| compound | symmetry | system | method | remark | result |
|---|---|---|---|---|---|
| gaseous WF6(NHMe2) | - | name: (dimethylamine)hexafluorotungsten | G0W0@ωB97X-D3(BJ)//ωB97X-D3(BJ) | not checked against measurements | electron binding energy of occupied level 19, numbered downward from the highest with degenerate levels taken together 18.1 eV; electron binding energy of occupied level 20, numbered downward from the highest with degenerate levels taken together 18.6 eV; electron binding energy of occupied level 21, numbered downward from the highest with degenerate levels taken together 22.6 eV; electron binding energy of occupied level 22, numbered downward from the highest with degenerate levels taken together 24.3 eV; electron binding energy of occupied level 23, numbered downward from the highest with degenerate levels taken together 30.2 eV; electron binding energy of occupied level 24, numbered downward from the highest with degenerate levels taken together 36.1 eV |
| isolated Mn(ads) at step B (triangular microfacet) of Au(111) | - | - | transition-state theory on PBEsol with r2SCAN+rVV10's prefactor | the same calculation in r2SCAN+rVV10 missed its lab check on barriers; the adatom is metastable, as it's lower once it enters or rearranges the surface | hop frequency per pathway for crossing the descending step at 25 °C 370000 s⁻¹; hop frequency per pathway for crossing the descending step at 100 °C 8.7e+06 s⁻¹; hop frequency per pathway for crossing the descending step at 250 °C 3.2e+08 s⁻¹; hop frequency per pathway for crossing the descending step at 400 °C 2.3e+09 s⁻¹ |
| acetic acid adsorbed on bare InAs(110) | - | coverage 0.64 per nm², intact | ωB97M-V//r2SCAN+rVV10 | the same calculation in r2SCAN+rVV10 missed its lab check | electronic adsorption energy ΔE_ads, exothermic negative -1.04 eV |
| reaction of HF2⁻ with Si(C6H5)(OH)2-OSiH3 in water that breaks the Si-O bond (cluster model of a low-k film or silane monolayer) | - | 3 further explicit waters, etchant at 1 mol/L, associative path | ωB97M-V/SMD//B3LYP-D4 | this method missed its lab check | electronic energy of the exit-channel complex relative to the separated-reactant asymptote -68.7 kJ/mol |
| wurtzite GaN | P6_3mc | gallium-site iron adjacent to gallium-site scandium, charge +1, spin 2, about C1 symmetry, nucleus: Ga with 4 N at 1.93 to 1.99 Å, 3.19 Å from the atom with the most spin | DFT-HSE06 | the isotropic part lacks core polarization | smallest-magnitude principal value of the ⁶⁹Ga hyperfine tensor 15.0 MHz; intermediate-magnitude principal value of the ⁶⁹Ga hyperfine tensor 15.7 MHz; principal value of A(⁶⁹Ga) with the greatest magnitude 19.6 MHz |
| aqueous-phase scission of the silicon–oxygen bond in Si(OH)2F-OSi(OH)3 (a molecular model for SiO2) by HF | - | 1 further explicit water, etchant at 1 mol/L, associative path | ωB97M-V/C-PCM//B3LYP-D4 | this method missed its lab check | ΔG(TS4) vs. separated reactants (Si–O cleavage, 25 °C) 33.9 kJ/mol; Gibbs free energy change from the separated reactants to the product complex at 25 °C 13.8 kJ/mol |
| polar orthorhombic (Pca21) HfO2 with Al on 6.25% of the cation sites and W on 3.12% of the cation sites | - | stress-free, one quasi-random Hf29Al2WO64 cell | DFT (LDA) | not checked against measurements | lattice parameter a 5.181 angstrom; b-axis lattice parameter 4.945 angstrom; c-axis length 4.978 angstrom |
| CaAu2 | Imma | (100) top surface, current along [010], single crystal with fully diffuse surfaces | r2SCAN + a Boltzmann size-effect model | not checked against measurements; its bulk resistivity comes from a calculation that missed its lab check | resistivity at 295 K for a film thickness of 5 nm 30.6 micro-ohm cm; resistivity at 295 K for a film thickness of 10 nm 24.5 micro-ohm cm; resistivity at 295 K for a film thickness of 20 nm 21.1 micro-ohm cm |
| monoclinic HfO2(001) after fluorination, with 7.6 F atoms/nm² in bridge sites | - | surface Hf atom (bonded to 4 O and 2 F, and to O of the adsorbate; 1.0 Å below the adsorbate-free surface's top heavy atom) beside intact adsorbed iPrOH, coverage 0.95 per nm² | PBEsol ΔSCF on r2SCAN+rVV10 geometries | its lab check passed, but had no case like this; one of several forms of this termination; the surface is metastable, as it has a lower form; less sure for a transition metal in a compound | hafnium 4f7/2 core-electron binding energy shift (ΔCEBE) from the same level in the substrate 0.13 eV |
| nitrided SiO2 layer on the basal faces of 4H-SiC | - | O atom (bonded to 3 Si at 1.72 to 1.83 Å; 4.4 Å from the defect's centre; 3.5 Å into the amorphous SiO2 from the interface at the C face (000-1) of 4H-SiC) at an O vacancy (charge +2; 4.3 Å into the amorphous SiO2 from the interface at the C face (000-1) of 4H-SiC) in a stack | r2SCAN ΔSCF on HSE06 geometries | atoms' shifts narrowly missed their lab check; one small model of the interface; atoms move off their sites | O 1s binding energy shift relative to the average inside the defect-free amorphous SiO2 3.24 eV |
| substitutional silicon at the Hf site in the 180° polarization domain wall lying on (010) in Pca2_1 HfO2 | - | with the tetragonal pattern kept and the polar layers in register, at -2% biaxial strain across the polar axis, charge 0, defect at (0, 0, 0) of the non-polar parent's cell, one defect per 52 Å² of wall, wall moving with oxygen staying in its cation tetrahedron | r2SCAN on r2SCAN+rVV10 geometries | not checked against measurements; the wall slides freely from some places; a well on the path isn't counted | overall energy barrier for the domain wall to pass the defect, easier direction 0.896 eV; overall activation energy for the domain wall to cross the defect, harder direction 0.897 eV |
| reaction ScCp3* → Sc(cyclo[CCHCHCHCH])Cp2* + H* on Al/Sc-terminated Al3Sc(111) precovered with 6.9 H per nm² | - | 2.03 nm² cell | harmonic transition-state theory on rev-vdW-DF2 | this method missed its lab check on clean surfaces' barriers; the surface itself rearranges; the search may have missed a lower arrangement of the layer; only an estimate, as no saddle converged; may be too fast, as any rise to the separated fragments isn't counted | log10 of the forward rate constant in s⁻¹ at 200 °C 7.6; log10 of the forward rate constant in s⁻¹ at 300 °C 8.5; log10 of the forward rate constant in s⁻¹ at 400 °C 9.1 |
| cubic Y2O3 | Ia-3 | yttrium-site germanium adjacent to an oxygen monovacancy, charge +3, on the Y site with 6 O at 2.25 to 2.33 Å | DFT-r2SCAN | such values missed their lab check, which had only other elements | Y 3d BE(defective) − BE(pristine), initial state only, 2-atom mean for the lower-valued of 2 kinds of site at 2.9 Å from the defect centre 1.10 eV; initial-state ΔE_B(Y 3d) w.r.t. perfect crystal (one atom at r = 2.9 Å from defect center, higher-valued of 2 site types at this r) 1.22 eV; initial-state Y 3d BE shift vs. pristine bulk (one atom, 4.6 Å from defect center) 0.51 eV |
| α-quartz SiO2(0001) with a bare, siloxane-reconstructed surface | - | etch step (*O)3SiF + HF(g) + HF(g) → (*O)2SiF2 + *OH + HF(g) (HF breaking the Si-O back bond, with a second HF as the proton's relay; once the site has reacted with 1 HF), 1.44 nm² cell | HSE06-D3(BJ)//r2SCAN+rVV10 | not checked against measurements | E(slab with both reactants co-adsorbed) − E(slab) − ΣE(isolated molecules) -0.65 eV; energy of the separated products relative to the separated reactants 0.27 eV; energy of the separated products relative to the separated reactants for the best site found -0.30 eV; energy of the adsorbed products relative to the separated reactants -0.03 eV |
| zircon-type HfSiO4 | - | silicon-site aluminum | DD-RSH-CAM | - | aluminum displacement from the lattice site in the +1 charge state 0.25 angstrom |
| C | Fd-3m | Ge on C's site next to interstitial C, charge -2 | DFT-r2SCAN | such values missed their lab check; one k-point can split like atoms by about 0.3 eV | initial-state C 1s BE shift vs. pristine bulk (one atom, 2.6 Å from defect center) -2.79 eV; initial-state C 1s BE shift vs. pristine bulk (one atom, 2.9 Å from defect center) -2.93 eV; initial-state C 1s core-level binding-energy shift relative to the perfect crystal, averaged over 2 atoms 3.0 Å from the defect center -1.65 eV; initial-state C 1s core-level binding-energy shift relative to the perfect crystal, averaged over 2 atoms 3.1 Å from the defect center -1.73 eV |
| reaction Ru(acac)2(CO)2* → Ru(acac)2(CO)* + CO* on Al-terminated RuAl(100) precovered with 2.5 CH3 per nm² | - | 1.61 nm² cell, acac: acetylacetonate | harmonic transition-state theory on r2SCAN+rVV10//rev-vdW-DF2 | the same calculation in rev-vdW-DF2 missed its lab check on clean surfaces' barriers; may be too fast, as any rise to the separated fragments isn't counted | log10 of the forward rate constant in s⁻¹ at 200 °C 3.0; log10 of the forward rate constant in s⁻¹ at 300 °C 4.7; log10 of the forward rate constant in s⁻¹ at 400 °C 5.9 |
| vitreous TiSi2O6 | - | one H2O molecule, at one cell's lowest site, centred 2.32 Å from the nearest atom of the undisturbed glass, closest contact H to O 1.58 Å | r2SCAN on r2SCAN+rVV10 geometries | not checked against measurements; a learned potential made the glass | E_sol (vs. free gas, < 0 if bound) -0.90 eV |
| SiHCl3(ads) → SiHCl2(ads) + Cl(ads) on Me-amd-precovered (1.9 nm⁻²) Ni/Si-terminated NiSi(111) | - | 1.54 nm² cell, Me-amd: N,N'-dimethylacetamidinate | harmonic transition-state theory on optB88-vdW//rev-vdW-DF2 | the same calculation in rev-vdW-DF2 missed its lab check on clean surfaces' barriers; the layer rearranges into a higher form than its reference, and a lower one may exist; the search may have missed a lower arrangement of the layer; the path may rise further; only an estimate, as no saddle converged | log10 of the forward rate constant in s⁻¹ at 200 °C 3.0; log10 of the forward rate constant in s⁻¹ at 300 °C 4.5; log10 of the forward rate constant in s⁻¹ at 400 °C 5.6; log10 of the backward rate constant in site⁻¹ s⁻¹ at 300 °C and unit coverages -5.1; base-10 logarithm of the reaction probability per incident gas molecule at 300 °C, if not blocked by the layer -4.9 |
| gaseous Hf(NHMe)(NMe2)3 | - | name: tris(dimethylamido)(methylamido)hafnium | binary-encounter-Bethe (BEB) theory on Hartree-Fock orbitals with an ωB97M-V threshold | not checked against measurements | Maxwellian electron-impact ionization rate coefficient at T_e = 2 eV 1.2e-15 m³/s; Maxwellian electron-impact ionization rate coefficient at T_e = 3 eV 7.6e-15 m³/s; Maxwellian electron-impact ionization rate coefficient at T_e = 5 eV 4.4e-14 m³/s; Maxwellian electron-impact ionization rate coefficient at T_e = 10 eV 2.2e-13 m³/s |
| TaIr | Pmma | (011) top surface, current along [01-1], single crystal with fully diffuse surfaces | PBEsol + a Boltzmann size-effect model | not checked against measurements; its bulk resistivity comes from a calculation that missed its lab check; the lattice has imaginary phonons at 295 K in one or more functionals | resistivity of a 5 nm wide square wire at 295 K 42.3 micro-ohm cm; resistivity of a 10 nm wide square wire at 295 K 33.6 micro-ohm cm; resistivity of a 20 nm wide square wire at 295 K 29.5 micro-ohm cm |
| bare rutile SnO2 (110) slab | - | recoil ejection of Sn from the surface, kick along the outward normal to the Sn atom, which has 5 Sn-O bonds to the surface and lies 1.59 Å below the highest atom, 1.29 nm² cell at 0 K, one trajectory after a recoil of 16.08 eV | r2SCAN molecular dynamics | - | ΔPE at 89.61 fs 10.74 eV; ΔPE at 110.61 fs 12.01 eV; ΔPE at 134.61 fs 12.65 eV |
| initially bare C-type (bixbyite) In2O3(111) after 2-for-1 substitution of F for O at 5.1 O sites per square nanometer | - | 1.78 nm² cell | HSE06//r2SCAN+rVV10 | a rebuilt layer, which a real surface needn't reach | modification-induced vacuum level shift, measured against the potential deep inside the slab 0.75 eV |
| SiO2 layer on Si0.75Ge0.25(001) strained to match silicon in-plane | - | Si dangling bond (backed by two Si and one Ge, a model of the Pb1 centre) near the interface, 1.0 Å into the Si0.75Ge0.25 from interface 1, total charge 0, reaction: Si• + NH3 → Si-NH2 + H | DFT-r2SCAN | one path at one site in one model; the bonds that change differ from those named; the released atom ends up bonded, not free; not checked against measurements | forward reaction barrier 1.69 eV |
| reaction of Sn(CH3)F3 with HF to form SnF4 and CH4 in the gas phase | - | - | ωB97M-V//ωB97X-D3(BJ) | this method missed its lab check on activation energies | enthalpy of the singlet transition state relative to the separated reactants at 298 K 117.5 kJ/mol |
| a-InGaO (In:Ga = 3:1) | - | 17 O atoms (those within 4 Å of the defect) at an O vacancy with one H 3.7 Å away (charge -1; as H on metal; the missing O was bonded to 2 In and 1 Ga; the metals nearest to the vacant site are In at 2.0 Å, In at 2.0 Å, In at 3.4 Å, In at 3.4 Å and In at 3.5 Å) | DFT-r2SCAN | not checked against measurements; a learned potential made the glass; metals trap two of the electrons, and in HSE06 such forms are almost never as stable as charge +1; without the cell's charged background, about 0.2 eV higher per unit of positive charge | mean O 1s binding energy shift in the initial-state approximation, relative to the same atoms without the defect -0.22 eV |
| OsSi | Pm-3m | free-standing (111) nanofilm (thickness 0.42 nm), 5 atomic layers, both faces Si-terminated | PBEsol on rescaled r2SCAN geometries | this method missed its lab check on elements' work functions | work function Φ 5.30 eV |
| substitutional fluorine impurity (F_O) in an amorphous oxide of In and Ga in the atomic ratio 1:1 | - | at an O site originally bonded to In at 2.05 Å, In at 2.06 Å, In at 2.09 Å | HISS | a learned potential made the glass; not checked against measurements; one site in one model | Fermi level, counted upwards from the conduction band minimum, at which the ion takes two electrons and parts into a neutral O vacancy and a distant ion (charge +1) 0.09 eV |
| SiH2I* ⟶ SiH2* + I* on the Si-terminated ZrSi2(021) surface (c < a < b) | - | - | harmonic transition-state theory on RPBE//rev-vdW-DF2 | a pose with a barely broken bond is lower | log10 of the forward rate constant in s⁻¹ at 200 °C 8.8; log10 of the forward rate constant in s⁻¹ at 300 °C 9.6; log10 of the forward rate constant in s⁻¹ at 400 °C 10.2 |
| Mo3Si | Pm-3n | free-standing (110) nanofilm (thickness 1.12 nm), 13 atomic layers, both faces Si-terminated, 300 K, current along [001] | PBEsol on rescaled r2SCAN geometries | not checked against measurements | ballistic conductance per unit width for a Fermi level shift of -0.2 eV 7.07 G₀/nm; ballistic conductance per unit width for a Fermi level shift of -0.1 eV 7.04 G₀/nm; ballistic conductance per unit width for a Fermi level shift of +0.1 eV 9.62 G₀/nm; ballistic conductance per unit width for a Fermi level shift of +0.2 eV 9.69 G₀/nm |
| TaN | P-6m2 | (10-11) slab, WC-type structure, 17.2 Å slab, relaxed in the 1×1 cell, cut between atomic planes 1.59 Å apart, with Ta outermost on one side and N on the other, on the side cut with N outermost, for the Ta atom 2.13 Å below the outermost atom | DFT-r2SCAN | r2SCAN probably overstates the clean faces' magnetism | outward relaxation relative to the bulk-terminated position 0.01 angstrom; in-plane displacement from the bulk position 0.01 angstrom; q_Bader 1.74 e; d_min(Ta-N) 2.14 angstrom; on-site magnetic moment m 0.00 Bohr magnetons |
| TiAl3 | I4/mmm | niobium diffusing by the vacancy mechanism, starting from Nb on Al's site and a vacancy of Al, whose lowest pair has Nb moved to Ti's site | DFT-r2SCAN | this method missed its lab check | activation energy of diffusion at a fixed vacancy concentration 1.11 eV |